{"compound": "gallium nitride with an amorphous Ga0.8Sn0.2O1.6 overlayer", "method": "r²SCAN with hybrid band edges", "remark": "a learned potential made the glass", "hole tunneling barrier [eV]": 1.052}